DFT results

Q: What does harmonic transition-state theory on optB88-vdW//rev-vdW-DF2 give for the reaction MoOI2* → MoI2* + O* on Mo(110) (remark: the same calculation in rev-vdW-DF2 missed its lab check on barriers; a bond is so stretched that an adsorbate may be little more than its pieces; the saddle has no imaginary mode on a rigid slab)?
A: The log₁₀(k_−1/s⁻¹), reverse step, per site with θ = 1 for each reacting adsorbate, T = 300 °C is 6.3.

Q: What does harmonic transition-state theory on r2SCAN+rVV10//rev-vdW-DF2 give for the elementary step RuO(OH)(ads) + H(ads) → RuO(ads) + H2O(ads) on the Al-terminated (100) surface of RuAl (remark: the same calculation in rev-vdW-DF2 missed its lab check on barriers; a lower path, on which other bonds change too, may exist; a lower minimum than the products' lies just after the saddle; only an estimate, as no saddle converged)?
A: The log₁₀(k_−1/s⁻¹), reverse step, per site with θ = 1 for each reacting adsorbate, T = 300 °C is 12.1.

Q: What does harmonic transition-state theory on RPBE//rev-vdW-DF2 give for the reaction BN* → B* + N* on Al-terminated Al3Ti(110) (remark: the surface itself rearranges)?
A: The log₁₀(k_−1/s⁻¹), reverse step, per site with θ = 1 for each reacting adsorbate, T = 300 °C is 9.4.

Q: What does harmonic transition-state theory on rev-vdW-DF2 give for the reaction WF6* + B* → WF5* + BF* on W(110) (remark: this method missed its lab check on barriers; DFT didn't follow the whole path)?
A: The log₁₀(k_−1/s⁻¹), reverse step, per site with θ = 1 for each reacting adsorbate, T = 300 °C is -13.4.

Task: estimate the harmonic transition-state theory on r2SCAN+rVV10//rev-vdW-DF2 result for the reaction IrCl3* + H* → IrCl2* + HCl* on Ir(111) (remark: the same calculation in rev-vdW-DF2 missed its lab check on barriers; a bond is so stretched that an adsorbate may be little more than its pieces; only an estimate, as no saddle converged).
Answer: log₁₀(k_−1/s⁻¹), reverse step, per site with θ = 1 for each reacting adsorbate, T = 300 °C 10.6

Q: What does harmonic transition-state theory on rev-vdW-DF2 give for the reaction O2* → 2 O* on Ru(0001) precovered with 2.9 tmm per nm² (1.02 nm² cell, tmm: trimethylenemethane) (remark: this method missed its lab check on clean surfaces' barriers; no saddle, as the path falls straight to the products)?
A: The log₁₀(k_−1/s⁻¹), reverse step, per site with θ = 1 for each reacting adsorbate, T = 300 °C is -17.3.

Task: estimate the harmonic transition-state theory on RPBE//rev-vdW-DF2 result for the dissociation of adsorbed TiCl3 into adsorbed TiCl2 and Cl on the Si-terminated (111) surface of C54-phase TiSi2 with 13.2 preadsorbed Si atoms per nm² (A = 1.36 nm²) (remark: the surface itself rearranges; an adsorbed state may be short-lived; the search may have missed a lower arrangement of the layer).
Answer: log₁₀(k_−1/s⁻¹), reverse step, per site with θ = 1 for each reacting adsorbate, T = 300 °C 1.4

Q: What does harmonic transition-state theory on r2SCAN+rVV10//rev-vdW-DF2 give for the reaction Rh(C2H4)2(acac)* + H* → Rh(C2H4)2* + Hacac* on Rh(211) (Hacac: acetylacetone (enol), acac: acetylacetonate) (remark: the same calculation in rev-vdW-DF2 missed its lab check on barriers; a pose with a barely broken bond is lower; only an estimate, as no saddle converged; the slab's lower magnetic state isn't used)?
A: The log₁₀(k_−1/s⁻¹), reverse step, per site with θ = 1 for each reacting adsorbate, T = 300 °C is -8.3.